Calculated properties

Q: What does harmonic transition-state theory on RPBE//rev-vdW-DF2 give for the step SiN(CH₃)₂(ad) + H(ad) → HN(CH₃)₂(ad) + Si(ad) on the Si termination of PtSi(011) in the b < a < c cell setting (remark: the saddle is only one stage's, and another may be higher; DFT didn't follow the whole path)?
A: The log10 of the site-normalized forward rate constant in s⁻¹ at unit coverages, 200 °C is -0.1, the log10 of the site-normalized forward rate constant in s⁻¹ at unit coverages, 300 °C is 2.4, the log10 of the site-normalized forward rate constant in s⁻¹ at unit coverages, 400 °C is 4.2 and the log10 of the reverse rate constant in s⁻¹ at 300 °C, per site at unit coverages is 4.3.

Task: estimate the harmonic transition-state theory on RPBE//rev-vdW-DF2 result for Hf(NH)Cl₄(a) → HfCl₄(a) + NH(a), HfN(100), Hf/N termination (remark: the program warned about an electronic state; the barrier may be too low, as DFT didn't follow the whole path).
Answer: lg(k_fwd/s⁻¹) at 200 °C -9.9, lg(k_fwd/s⁻¹) at 300 °C -6.0, lg(k_fwd/s⁻¹) at 400 °C -3.2 and log10 of the reverse rate constant in s⁻¹ at 300 °C, per site at unit coverages 3.5

Task: estimate the harmonic transition-state theory on RPBE//rev-vdW-DF2 result for the reaction Rh(CH2CHCH2)2(CH2CHCH)* → Rh(CH2CHCH2)2* + CH2CHCH* on Al/Rh-terminated RhAl(110).
Answer: lg(k_fwd/s⁻¹) at 200 °C 10.2, lg(k_fwd/s⁻¹) at 300 °C 10.9, lg(k_fwd/s⁻¹) at 400 °C 11.3 and log10 of the reverse rate constant in s⁻¹ at 300 °C, per site at unit coverages 6.6

Task: estimate the harmonic transition-state theory on RPBE//rev-vdW-DF2 result for the reaction dmpd* + O* → CH3C(CH2)CC(CH2)CH3* + OH* on Ru(10-11) (dmpd: 2,4-dimethylpentadienyl).
Answer: log10 of the site-normalized forward rate constant in s⁻¹ at unit coverages, 200 °C -0.7, log10 of the site-normalized forward rate constant in s⁻¹ at unit coverages, 300 °C 1.8, log10 of the site-normalized forward rate constant in s⁻¹ at unit coverages, 400 °C 3.5 and log10 of the reverse rate constant in s⁻¹ at 300 °C, per site at unit coverages 2.5

Task: estimate the harmonic transition-state theory on RPBE//rev-vdW-DF2 result for the decomposition of surface-bound CH₃C(CH₂)(CH₃)N to surface-bound CH₃C(CH₃)N and CH₂ on aluminum-terminated Al₃Ta(110).
Answer: lg(k_fwd/s⁻¹) at 200 °C 3.9, lg(k_fwd/s⁻¹) at 300 °C 5.6, lg(k_fwd/s⁻¹) at 400 °C 6.8 and log10 of the reverse rate constant in s⁻¹ at 300 °C, per site at unit coverages -0.7

Q: What does harmonic transition-state theory on rev-vdW-DF2 give for the surface reaction CHCHO_ads → CHCO_ads + H_ads on single-crystal Rh(211) (remark: this method missed its lab check on barriers)?
A: The lg(k_fwd/s⁻¹) at 200 °C is 6.1, the lg(k_fwd/s⁻¹) at 300 °C is 7.3, the lg(k_fwd/s⁻¹) at 400 °C is 8.2 and the log10 of the reverse rate constant in s⁻¹ at 300 °C, per site at unit coverages is 0.7.

Task: estimate the harmonic transition-state theory on rev-vdW-DF2 result for the reaction AlCl* + H* → Al* + HCl* on Mo(321) (remark: this method missed its lab check on barriers; no saddle, and the path may rise further).
Answer: log10 of the site-normalized forward rate constant in s⁻¹ at unit coverages, 200 °C -10.8, log10 of the site-normalized forward rate constant in s⁻¹ at unit coverages, 300 °C -6.4 and log10 of the site-normalized forward rate constant in s⁻¹ at unit coverages, 400 °C -3.3

Q: What does harmonic transition-state theory on r2SCAN+rVV10//rev-vdW-DF2 give for the reaction Ti(cyclo[CCHCHCHCH])* → Ti* + cyclo[CCHCHCHCH]* on Si-terminated TiSi(210) (axes b < c < a) (remark: the same calculation in rev-vdW-DF2 missed its lab check on barriers)?
A: The lg(k_fwd/s⁻¹) at 200 °C is -4.5, the lg(k_fwd/s⁻¹) at 300 °C is -1.5, the lg(k_fwd/s⁻¹) at 400 °C is 0.6 and the log10 of the reverse rate constant in s⁻¹ at 300 °C, per site at unit coverages is 9.6.

Task: estimate the harmonic transition-state theory on optB88-vdW//rev-vdW-DF2 result for NH_ads → H_ads + N_ads on TaSi₂(101̄2), Si-terminated (remark: the same calculation in rev-vdW-DF2 missed its lab check on barriers; the surface itself rearranges).
Answer: lg(k_fwd/s⁻¹) at 200 °C -1.3, lg(k_fwd/s⁻¹) at 300 °C 1.3, lg(k_fwd/s⁻¹) at 400 °C 3.1 and log10 of the reverse rate constant in s⁻¹ at 300 °C, per site at unit coverages 2.1

Q: What does harmonic transition-state theory on optB88-vdW//rev-vdW-DF2 give for the reaction SiF2I* → SiF2* + I* on Co/Si-terminated CoSi(100) (remark: the same calculation in rev-vdW-DF2 missed its lab check on barriers)?
A: The lg(k_fwd/s⁻¹) at 200 °C is 10.9, the lg(k_fwd/s⁻¹) at 300 °C is 11.3, the lg(k_fwd/s⁻¹) at 400 °C is 11.5 and the log10 of the reverse rate constant in s⁻¹ at 300 °C, per site at unit coverages is 12.2.

Q: What does harmonic transition-state theory on RPBE//rev-vdW-DF2 give for O₂ dissociation (O₂* → 2 O*) on Ir(111) with 2.9 preadsorbed PF₃ per nm² (supercell area of 1.03 nm²)?
A: The lg(k_fwd/s⁻¹) at 200 °C is 11.6, the lg(k_fwd/s⁻¹) at 300 °C is 11.9, the lg(k_fwd/s⁻¹) at 400 °C is 12.1 and the log10 of the reverse rate constant in s⁻¹ at 300 °C, per site at unit coverages is -5.5.

Q: What does harmonic transition-state theory on optB88-vdW//rev-vdW-DF2 give for the reaction TiCpCl3* + Al(CH3)3* → Al(CH3)3Cl* + TiCpCl2* on Al-terminated Al3Ti(110) (remark: the same calculation in rev-vdW-DF2 missed its lab check on barriers; only an estimate, as no saddle converged)?
A: The log10 of the site-normalized forward rate constant in s⁻¹ at unit coverages, 200 °C is 5.9, the log10 of the site-normalized forward rate constant in s⁻¹ at unit coverages, 300 °C is 7.1, the log10 of the site-normalized forward rate constant in s⁻¹ at unit coverages, 400 °C is 7.9 and the log10 of the reverse rate constant in s⁻¹ at 300 °C, per site at unit coverages is 1.8.

Task: estimate the harmonic transition-state theory on rev-vdW-DF2 result for the surface reaction CH₃CCH₂_ads → CH₃CCH_ads + H_ads on single-crystal W(110) (remark: this method missed its lab check on barriers; the saddle is mainly another motion than the bond's breaking).
Answer: lg(k_fwd/s⁻¹) at 200 °C 12.6, lg(k_fwd/s⁻¹) at 300 °C 12.6, lg(k_fwd/s⁻¹) at 400 °C 12.7 and log10 of the reverse rate constant in s⁻¹ at 300 °C, per site at unit coverages 0.0

Task: estimate the harmonic transition-state theory on rev-vdW-DF2 result for the reaction cyclo[CH(SiI2)CHCHCHCH]* → cyclo[CH(SiI)CHCHCHCH]* + I* on Ru/Si-terminated CsCl-type RuSi(110) (remark: this method missed its lab check on barriers).
Answer: lg(k_fwd/s⁻¹) at 200 °C 10.4, lg(k_fwd/s⁻¹) at 300 °C 10.7, lg(k_fwd/s⁻¹) at 400 °C 11.0 and log10 of the reverse rate constant in s⁻¹ at 300 °C, per site at unit coverages 7.5

Q: What does harmonic transition-state theory on r2SCAN+rVV10//rev-vdW-DF2 give for the reaction SiCl2OH* → SiClOH* + Cl* on Si-terminated hexagonal MoSi2(10-11) (remark: the same calculation in rev-vdW-DF2 missed its lab check on barriers)?
A: The lg(k_fwd/s⁻¹) at 200 °C is 7.8, the lg(k_fwd/s⁻¹) at 300 °C is 8.7, the lg(k_fwd/s⁻¹) at 400 °C is 9.4 and the log10 of the reverse rate constant in s⁻¹ at 300 °C, per site at unit coverages is 5.1.

Q: What does harmonic transition-state theory on optB88-vdW//rev-vdW-DF2 give for AlF₂I* ⟶ AlF₂* + I* at the Al-terminated (110) facet of γ-phase TiAl (remark: the same calculation in rev-vdW-DF2 missed its lab check on barriers)?
A: The lg(k_fwd/s⁻¹) at 200 °C is 10.0, the lg(k_fwd/s⁻¹) at 300 °C is 10.5, the lg(k_fwd/s⁻¹) at 400 °C is 10.8, the log10 of the reverse rate constant in s⁻¹ at 300 °C, per site at unit coverages is 12.2 and the log₁₀ of the surface reaction probability per collision from the gas phase at 300 °C is 0.0.

Task: estimate the harmonic transition-state theory on RPBE//rev-vdW-DF2 result for the reaction CH3F* → CH3* + F* on Al/Ni-terminated NiAl(110) (remark: the reactant is unbound in this method, so this means little).
Answer: lg(k_fwd/s⁻¹) at 200 °C 5.7, lg(k_fwd/s⁻¹) at 300 °C 7.0 and lg(k_fwd/s⁻¹) at 400 °C 7.9

Q: What does harmonic transition-state theory on optB88-vdW//rev-vdW-DF2 give for the reaction ScBr3* + H* → ScBr2* + HBr* on Al/Sc-terminated Al3Sc(111) (remark: the same calculation in rev-vdW-DF2 missed its lab check on barriers; no saddle, and the path may rise further)?
A: The log10 of the site-normalized forward rate constant in s⁻¹ at unit coverages, 200 °C is -13.9, the log10 of the site-normalized forward rate constant in s⁻¹ at unit coverages, 300 °C is -8.8 and the log10 of the site-normalized forward rate constant in s⁻¹ at unit coverages, 400 °C is -5.3.

Task: estimate the harmonic transition-state theory on rev-vdW-DF2 result for IrCl(CO)₂(a) → IrCl(CO)(a) + CO(a), IrAl(110), Al/Ir termination (remark: this method missed its lab check on barriers; the barrier may be too low, as DFT didn't follow the whole path).
Answer: lg(k_fwd/s⁻¹) at 200 °C 11.2, lg(k_fwd/s⁻¹) at 300 °C 11.5, lg(k_fwd/s⁻¹) at 400 °C 11.6 and log10 of the reverse rate constant in s⁻¹ at 300 °C, per site at unit coverages 5.1

Q: What does harmonic transition-state theory on rev-vdW-DF2 give for SiCl₃OCH(CH₃)₂* dissociation to CH₃CH(CH₃)O* and SiCl₃* on the silicon-terminated (021) surface of C49-phase TiSi₂ (a < c < b setting) (remark: this method missed its lab check on barriers; a lower path, on which other bonds change too, may exist)?
A: The lg(k_fwd/s⁻¹) at 200 °C is -2.8, the lg(k_fwd/s⁻¹) at 300 °C is -0.3, the lg(k_fwd/s⁻¹) at 400 °C is 1.4, the log10 of the reverse rate constant in s⁻¹ at 300 °C, per site at unit coverages is -8.4 and the log₁₀ of the surface reaction probability per collision from the gas phase at 300 °C is -13.0.

Q: What does harmonic transition-state theory on rev-vdW-DF2 give for splitting of adsorbed CO into adsorbed carbon and adsorbed O on Si-terminated NiSi₂(111) (remark: this method missed its lab check on barriers)?
A: The lg(k_fwd/s⁻¹) at 200 °C is -4.0, the lg(k_fwd/s⁻¹) at 300 °C is -1.3, the lg(k_fwd/s⁻¹) at 400 °C is 0.7, the log10 of the reverse rate constant in s⁻¹ at 300 °C, per site at unit coverages is 4.8 and the log₁₀ of the surface reaction probability per collision from the gas phase at 300 °C is -14.7.

Task: estimate the harmonic transition-state theory on rev-vdW-DF2 result for *CH₂NH decomposition to *CH₂ + *NH over the Ni/Si-terminated (010) facet of NiSi (lattice constants b < a < c) (remark: this method missed its lab check on barriers).
Answer: lg(k_fwd/s⁻¹) at 200 °C -3.7, lg(k_fwd/s⁻¹) at 300 °C -0.6, lg(k_fwd/s⁻¹) at 400 °C 1.5, log10 of the reverse rate constant in s⁻¹ at 300 °C, per site at unit coverages -6.2 and log₁₀ of the surface reaction probability per collision from the gas phase at 300 °C 0.0

Q: What does harmonic transition-state theory on rev-vdW-DF2 give for the reaction of adsorbed Mo(OH)Cl₄ with adsorbed H to form adsorbed MoCl₄ and adsorbed H₂O on the Si-terminated (110) facet of Mo₃Si (remark: this method missed its lab check on barriers; only an estimate, as no saddle converged; further bonds break past the saddle)?
A: The log10 of the site-normalized forward rate constant in s⁻¹ at unit coverages, 200 °C is 2.1, the log10 of the site-normalized forward rate constant in s⁻¹ at unit coverages, 300 °C is 4.2, the log10 of the site-normalized forward rate constant in s⁻¹ at unit coverages, 400 °C is 5.6 and the log10 of the reverse rate constant in s⁻¹ at 300 °C, per site at unit coverages is 5.1.

Q: What does harmonic transition-state theory on optB88-vdW//rev-vdW-DF2 give for the reaction Cu(dmap)* → Cu(CH3N(CH3)CH2CH(CH2)O)* + H* on Al-terminated θ-CuAl2(001) (dmap: 1-dimethylamino-2-propoxide) (remark: the same calculation in rev-vdW-DF2 missed its lab check on barriers)?
A: The lg(k_fwd/s⁻¹) at 200 °C is -2.7, the lg(k_fwd/s⁻¹) at 300 °C is 0.0, the lg(k_fwd/s⁻¹) at 400 °C is 2.0 and the log10 of the reverse rate constant in s⁻¹ at 300 °C, per site at unit coverages is 0.1.

Q: What does harmonic transition-state theory on optB88-vdW//rev-vdW-DF2 give for the reaction CNC(CH3)(O)NC* → CH3C(O)NC* + CN* on Ni(111) (remark: the same calculation in rev-vdW-DF2 missed its lab check on barriers)?
A: The lg(k_fwd/s⁻¹) at 200 °C is 13.0, the lg(k_fwd/s⁻¹) at 300 °C is 13.0, the lg(k_fwd/s⁻¹) at 400 °C is 13.1 and the log10 of the reverse rate constant in s⁻¹ at 300 °C, per site at unit coverages is 5.4.